DFT results

Q: What does GGA-PBEsol give for the band of the antisymmetric Si-O stretch of O bonded to two Si (one mode per cell) at the reacting site before the step O-SiMe3* + AlCl3 → O-AlCl2* + SiMe3Cl (earlier: SiMe3(NMe2) binds at O-H and loses NMe2 as HNMe2) on α-cristobalite SiO2(101) with a single-silanol density of 4.9 nm⁻² (lateral cell size 1.6 nm²) (remark: such values missed their lab check in r2SCAN+rVV10)?
A: The harmonic frequency is 1057 cm⁻¹.